DFT results

Q: What does DFT (r2SCAN) give for Y3ScS4 (Pm-3m)?
A: The mean density of states in a window of roughly ±0.4 eV centred on E_F is 0.478 states/eV per atom, the G_VRH is 49.27 GPa, the E_VRH is 127.1 GPa, the highest phonon frequency at q = 0 for the cell used in the calculation is 314.1 cm^-1, the mixing energy relative to ScS and YS in the Fm-3m structure is 24.97 meV/atom and the ν_VRH is 0.290.

Q: What does MACE-MPA-0 (machine-learned potential) give for Sc2Pd4ZnGa (P4/mmm) (remark: without LO-TO splitting)?
A: The highest-frequency Γ mode without LO–TO splitting is 225 cm^-1.

Task: estimate the DFT (r2SCAN) result for TiNiIn (P63/mmc).
Answer: E_f -0.3 eV/atom

Task: estimate the DFT (r2SCAN) result for double perovskite NaLa2TaO6 (-2.4% biaxial strain in the (010) plane).
Answer: lowest optical phonon frequency at Γ (imaginary shown as negative) 66.49 cm^-1, orientationally averaged electronic relative permittivity ε_r,∞ 4.231 and direction-averaged n(0) 2.057

Task: estimate the DFT (PBEsol) result for Ba3CaMg2 (P4/mmm).
Answer: bulk modulus 15 GPa

Q: What does DFT (PBEsol) give for Zr2CrMn2Fe (C2/m) (remark: doubtful)?
A: The lowest optical phonon frequency at Γ (imaginary shown as negative) is 156.6 cm^-1.

Q: What does hybrid DFT (HSE06) give for Ga4AlP2Sb3 (Cm)?
A: The direction-averaged hole mass m_h (harmonic mean) is 0.158 m₀.

Task: estimate the r2SCAN+D4 result for InGa4P3As2 (Imm2).
Answer: direction-averaged hole mass m_h (harmonic mean) 0.191 m₀

Task: estimate the MS-PBEl result for VFeF6 (R-3) (+2% biaxial strain in the (0001) plane, other dimensions held).
Answer: magnetization M 0.4 μ_B/atom

Q: What does hybrid DFT (HSE06) give for LiCuSc2Se4 (I-42m)?
A: The average volume per atom is 25 A^3/atom.

Q: What does SCAN give for Nb2MoRu9 (P-3m1)?
A: The computed E_gap is 0.0 eV.

Q: What does DFT (r2SCAN) give for CaPbC4N4S4 (C2)?
A: The computed minimum direct energy gap is 3.294 eV.

Task: estimate the GW (G0W0@r2SCAN) result for ScBiO3 (R-3).
Answer: computed minimum direct energy gap 3.345 eV

Q: What does PET-MAD-S 1.6 (machine-learned potential) give for TiRuAl2 (F-43m)?
A: The G_VRH is 60.05 GPa, the E_VRH is 160.6 GPa, the elastic stiffness coefficient c11 is 196.7 GPa, the elastic stiffness coefficient c12 is 147.6 GPa, the elastic stiffness coefficient c44 is 107.6 GPa and the ν_VRH is 0.337.

Task: estimate the HISS result for CdMn4Se4Te (Cm) (on the lattice of CdZn4Se4Te).
Answer: highest spin magnetic moment among all atomic sites 4.535 μ_B

Q: What does vdW-DF3-opt1 give for Mo4SnPN2 (P-6m2)?
A: The E_f is -0.3 eV/atom.

Q: What does DFT (LDA) give for Lu2Si2Se7 (C2/m) (remark: doubtful: it includes the strain energy of another functional's geometry)?
A: The E_f is -0.8 eV/atom.

Q: What does HISS+SOC give for Pb4Se2STe (Cm) (remark: doubtful: the k-points may have missed a band edge, or a crossing of bands)?
A: The computed E_gap is 0.8 eV.

Task: estimate the DFT (r2SCAN) result for TiAuNiAl (F-43m).
Answer: E_f -0.5 eV/atom

Q: What does DFT (r2SCAN) give for InNi2Sn (P4/mmm) (on the lattice of PdNi2Sn)?
A: The magnetization M is 0.0 μ_B/atom.

Q: What does optPBE-vdW give for LaNiGe (P-6m2)?
A: The mean density of states in a window of roughly ±0.2 eV centred on E_F is 0.953 states/eV per atom and the mean Fermi velocity ⟨v_F⟩ is 2.872 10⁵ m/s.

Q: What does r2SCAN+rVV10 give for Ti4Mo3Cu (Pmmm)?
A: The computed E_gap is 0.0 eV.

Q: What does DFT (PBEsol) give for PdAg2I6 (P-31m)?
A: The G_VRH is 6.50 GPa, the E_VRH is 18.62 GPa, the elastic stiffness coefficient c11 is 55.31 GPa, the elastic stiffness coefficient c12 is 37.49 GPa, the elastic stiffness coefficient c13 is 42.15 GPa and the elastic stiffness coefficient c33 is 57.72 GPa.

Task: estimate the DFT (r2SCAN) result for Rb2SiH6 (Fm-3m) (remark: doubtful: two programs disagree under PBEsol).
Answer: direction-averaged hole mass m_h (harmonic mean) 1.461 m₀

Task: estimate the DFT (PBEsol) result for CuAu2BiIn (P3m1).
Answer: lowest optical phonon frequency at Γ (imaginary shown as negative) 42.24 cm^-1

Q: What does hybrid DFT (HSE06) give for SnCdS2 (P-3m1) (on the lattice of SnHgS2)?
A: The mean density of states in a window of roughly ±0.2 eV centred on E_F is 0.160 states/eV per atom and the mean Fermi velocity ⟨v_F⟩ is 4.802 10⁵ m/s.

Task: estimate the DFT (LDA) result for SnGe3 (R-3m).
Answer: computed E_gap 0.0 eV

Task: estimate the DFT (PBEsol) result for Ru2CuAl3 (Cmmm).
Answer: mean density of states in a window of roughly ±0.2 eV centred on E_F 0.316 states/eV per atom, G_VRH 103.8 GPa, E_VRH 262.8 GPa, ν_VRH 0.267, polycrystalline longitudinal sound velocity 6.660 km/s and polycrystalline transverse sound velocity 3.756 km/s

Task: estimate the DFT (r2SCAN) result for Ag2HgGeTe4 (I-4) (remark: without LO-TO splitting).
Answer: highest-frequency Γ mode without LO–TO splitting 208 cm^-1

Q: What does HISS give for Mo2W5 (R-3m)?
A: The computed E_gap is 0.0 eV.

Task: estimate the hybrid DFT (HSE06) result for Sr2IrRuFe2Sn4 (C222).
Answer: computed E_gap 0.0 eV

Q: What does DFT (r2SCAN) give for Ti2MoSi (Ama2) (remark: doubtful)?
A: The intrinsic resistivity at 300 K is 119 μΩ-cm.